Simulation summary

reaction Si₂H₆(a) + Br(a) → SiH₃SiH₂(a) + HBr(a) on Si-terminated (112) tetragonal WSi₂ precovered to 6.4 Br per nm², 1.24 nm² cell; r2SCAN+rVV10//rev-vdW-DF2 (remark: the same calculation in rev-vdW-DF2 missed its lab check on clean surfaces' barriers; the layer has a lower arrangement that the search missed; the surface itself rearranges; the layer rearranges into a higher form than its reference, and a lower one may exist); change in transition-state energy from the clean surface, with both energies relative to the gas: 1.57 eV
Si-substituted GaSb (F-43m, 3.12% Si occupancy on the Ga site, 5.5×10²⁰ cm⁻³), periodic array of neutral dopants, at the undoped r2SCAN+rVV10 lattice, no spin-orbit coupling; TASK on r2SCAN geometries (remark: not checked against measurements); VBM shift upon doping, with host-core alignment: -0.051 eV; VBM spectral weight: 99 %; Si character of the VBM: 0.3 %; ΔEC on doping (host-core aligned): -0.080 eV; Bloch spectral weight of the CB edge: 98 %; projection of the CBM state onto Si: 4.6 %
carbon dangling bond (three silicon neighbors) with added fluorine near the interface between SiO₂ and the (11-20) face of 4H-SiC, 0.9 Å into the 4H-SiC from interface 2; r²SCAN (remark: one site in one model; shallow levels aren't counted; a lower structure may be missing; the passivant doesn't stay bonded at the defect; the defect moves or rebonds away from this site; its rebonding leaves an atom further out short of a bond; its depth differs with its charge); favored charge state with the Fermi energy at the 4H-SiC VBM: 0.00 e; stable charge q for a Fermi energy at the 4H-SiC conduction-band edge: -2 e
Ge dangling bond with mixed back-bonding (two Si, one Ge) near SiO₂-covered relaxed Si₀.₇₅Ge₀.₂₅(001), 0.9 Å into the Si0.75Ge0.25 from interface 1, total charge 0, reaction: Ge• + HF → Ge-F + H; r2SCAN+rVV10 + transition-state theory with a kT/h prefactor (remark: one path at one site in one model; the released atom ends up bonded, not free; the products have a lower arrangement; not checked against measurements); log10 kr (s⁻¹, ZPE-corrected, T = 125 °C): 3.4; log10 kr (s⁻¹, ZPE-corrected, T = 400 °C): 7.5
Ru(0001) with a quarter monolayer of atomic oxygen adsorbed at hcp hollows in a (2×2) arrangement, C atom (in C6H8Ru; bonded to H, 2 C and Ru; one of 4 alike) of reacted (benzene)(1,3-cyclohexadiene)ruthenium (split into C6H8Ru (on O and Ru) and C6H6 (with no bond to the surface)), coverage 0.99 per nm²; RPBE ΔSCF on r2SCAN+rVV10 geometries (remark: its lab check passed, but had no case like this; other products may be lower); C 1s binding energy (referenced to the Fermi level, calibrated to one measured line): 284.03 eV
BP:Mg (F-43m, [Mg] = 1.3×10²¹ cm⁻³, 3.12% of the B sublattice), periodic array of neutral dopants, at the undoped r2SCAN lattice, no spin-orbit coupling; LAK on r2SCAN geometries (remark: not checked against measurements; its carriers are neither clearly free nor bound; the valence band edge is ill-defined); calculated mean in-gap impurity-band position ⟨EIB⟩ − E_VBM: 0.11 eV; calculated lower edge of the impurity band (IB) in the bandgap relative to EV: -0.06 eV; calculated upper edge of the in-gap impurity band relative to the VBM: 0.37 eV; fractional occupancy f of the in-gap impurity band: 60 %; Mg-projected weight of the in-gap impurity band: 4 %; fraction of the in-gap impurity band localized on the nearest neighbors of Mg: 30 %
reaction CuCl* → Cu* + Cl* on Al/Cu-terminated η2-CuAl(001) (axes b < c < a); rev-vdW-DF2 (remark: this method missed its lab check); activation barrier relative to the adsorbed reactant: 0.43 eV; TS energy vs. gas-phase reactant: -3.09 eV
α-SiO₂ (cristobalite) (101) functionalized with 4.9 NH₂ groups per nm², etch step (*O)SiF3 + HF(g) → *OH + SiF4(g) (HF breaking the last Si-O back bond; once the site has reacted with 2 HF), 1.63 nm² cell; r2SCAN+rVV10 (remark: the surface is metastable, as it has a lower form); E_HOMO of the reacted slab (E_vac = 0, any gas product removed): -6.01 eV; lowest unoccupied energy level of the slab relative to vacuum after the reaction step and removal of any gaseous product: -0.55 eV; change in outward dipole moment per cell after the reaction step and removal of any gaseous product, relative to the surface before the step: 0.24 e Å
amorphous mixed oxide of indium, gallium and zinc in the atomic proportions 1:3:2, O atom (bonded to 2 Ga and 1 Zn; 3.23 Å from the defect) at an O vacancy with one H 3.6 Å away (charge -1; as H on metal; the missing O was bonded to 1 Ga and 3 Zn; the metals nearest to the vacant site are Zn at 1.2 Å, Ga at 1.6 Å, Zn at 2.4 Å, Ga at 3.0 Å and Ga at 3.5 Å); HSE06 on r2SCAN geometries (remark: such values missed their lab check; a learned potential made the glass; metals trap two of the electrons, and in HSE06 such forms are almost never as stable as charge +1; the sign means little, as η is near 1); ¹⁷O QCC (C_Q): -5.64 MHz
interstitial O near the SiO₂/Si₀.₅Ge₀.₅(001) interface, with Si₀.₅Ge₀.₅ strained to match Si, 0.3 Å into the amorphous SiO2 from interface 1, bonded to 2 Si at charge 0, bonded to 2 Si at charge -2, Fermi level at the VBM of Si0.5Ge0.5, against O2 molecules; r²SCAN (remark: one site in one model; its rebonding leaves an atom further out short of a bond; not checked against measurements); formation energy of the defect with charge q = -1: -0.97 eV; formation energy of the defect with charge q = -2: -0.55 eV
cubic BAs (F-43m), in uniaxial strain normal to (110), lateral lattice held; r²SCAN; elastic strain energy per atom under a tensile strain of 1.2%: 2.0 meV atom⁻¹; elastic strain energy per atom under a tensile strain of 3%: 12.1 meV atom⁻¹; elastic strain energy per atom under a tensile strain of 6%: 45.1 meV atom⁻¹; elastic strain energy per atom under a tensile strain of 9%: 94.8 meV atom⁻¹; elastic strain energy per atom under a tensile strain of 12%: 157.5 meV atom⁻¹; elastic strain energy per atom under a tensile strain of 15%: 230.0 meV atom⁻¹
bulkward diffusion of N at Co(0001) (ferromagnetic), the most weakly bound atom of an adsorbed layer of 4.2 N atoms/nm² (2 per cell), with the others left on the surface, from its most stable site on the surface to that up to 2.15 Å deep; rev-vdW-DF2 + harmonic transition-state theory (remark: not checked against measurements; a lower route may have been missed); log10 k (k in s⁻¹) at 200 °C: -2.9; log10 k (k in s⁻¹) at 300 °C: -0.1; log10 k (k in s⁻¹) at 400 °C: 1.8